Computed values

Within DFT-r2SCAN, the recoil ejection of Cl from the surface of initially bare amorphous HfO₂, with O replaced by 2 Cl at 0.8 per nm² (1.19 nm² slab at 0 K, Cl launched along the outward normal from 0.44 Å below the top atom, 2 bonds to substrate Hf) (remark: a learned potential made the glass; on a coarse k-mesh that may miss the band edges) is found to have a computed initial band gap of the slab (before the kick) of 4.40 eV.